Within optB88-vdW, orthorhombic W8Ge2GaSi13 [Imm2] (far pair) (remark: doubtful: it includes the strain energy of another functional's geometry) is found to have an interaction energy of the pair (negative for attraction) of 0.271 eV.
Within optPBE-vdW, TiZrSeTe3 [P1] is found to have a density of states within about 0.4 eV of the Fermi level of 0.407 states/eV per atom.
Within vdW-DF2, the (100) surface plane of orthorhombic Ga2BN3 [Imm2] (7.4 Å film) is found to have an ionization potential of 5.63 eV.
Within r²SCAN+rVV10, the point defect Mn(Co) (q = 0) in monoclinic Mn3Co2O8 [C2/m] (26-atom cell, from the pure elements) (remark: doubtful: it includes the strain energy of another functional's geometry) is found to have a formation energy of -1.82 eV.
The point defect Ca(Ag) (q = 0) in monoclinic Zn7Ag2Ca3 [C2/m] (36-atom cell, from the pure elements) was studied in HSE (remark: doubtful: it includes the strain energy of another functional's geometry), where its formation energy equals 1.05 eV.
tetragonal NiPd5 [P4/mmm] was studied in BEEF-vdW, where its theoretical band gap equals 0.00 eV.
The (110) surface plane of tetragonal Zr4NO [I41md] (10.7 Å film) was studied in r²SCAN (remark: doubtful: it includes the strain energy of another functional's geometry), where its surface energy equals 2.42 J/m2.
The (10-10) surface plane of rhombohedral RhNiF6 [R-3] (4.3 Å film) was studied in HSE12s (remark: doubtful: this k-mesh is coarse for a metal), where its electron affinity equals 8.20 eV.
Experimentally, Cu2O (Pn-3m) has an ionisation energy of 5.15 eV (photoemission threshold). The (100) surface plane of orthorhombic red copper oxide (Cu2O) [Cmcm] (5.5 Å film) was studied in r²SCAN+D4, where its ionization potential equals 4.65 eV.
The point defect Se(O) (4-fold site) in hexagonal lanthanum sesquioxide [P-3m1] (1 in 27) was studied in r²SCAN, where its lattice constant a equals 4.009 Å, its lattice constant c equals 6.158 Å, its mean distance from the doped site to its 4 nearest neighbours equals 2.809 Å and its change in volume per atom equals 4.331 %.
Within MACE-MPA-0 (machine-learned potential), the point defect W(Mo) in orthorhombic Co6MoNb [Pmm2] (1 in 4) is found to have a substitution energy of -0.02 eV.
The point defect Ga(Au) in cubic AuNi3C [Pm-3m] (1 in 8) was studied in vdW-DF-cx (remark: doubtful: it includes the strain energy of another functional's geometry), where its substitution energy equals -1.47 eV.
Within GGA-PBEsol, the point defect Be(Fe) in L12 FeNi3 (1 in 8) is found to have a substitution energy of -0.49 eV.
The (10-11) surface plane of rhombohedral In4CuPd2 [R-3m] (7.3 Å film) was studied in r²SCAN, where its surface energy equals 0.75 J/m2.
Within PBEsol+DMFT, a (11-20) film of Fe2LaSi (about 8 Å thick (on the ordered crystal's own axes)) is found to have a largest lasting moment of a d shell in the paramagnet of 1.084 μB, a largest instantaneous moment of a d shell of 2.033 μB and a mass enhancement of the quasiparticles of 2.530.
The point defect Zn(Al) (site 2 of 2) in monoclinic Al2GaIn3As6 [Pm] (1 in 4) was studied in SOGGA11 (remark: doubtful: it includes the strain energy of another functional's geometry), where its substitution energy equals 1.42 eV.